Simulation summary

Calculations on the (001) surface of Ti2V2C3 [C2/m] (9.9 Å film) with PET-OMat-S (machine-learned potential) yield a surface formation energy of 2.14 J m⁻².
With r2SCAN-L, we obtain for a (010)-oriented surface of orthorhombic CaPtSi [Pnma] (8.7 Å film) (remark: doubtful: it includes the strain energy of another functional's geometry) a surface formation energy of 1.02 J m⁻².
With HSE, we obtain for the (110) surface of V2CrMn [Fm-3m] (8.1 Å film) (remark: doubtful: it includes the strain energy of another functional's geometry) a surface formation energy of 3.50 J m⁻².
Calculations on a (110)-oriented surface of tetragonal MgMnAu2 [P4/mmm] (6.8 Å film) with mBEEF (remark: doubtful: it includes the strain energy of another functional's geometry) yield a surface formation energy of 0.96 J m⁻².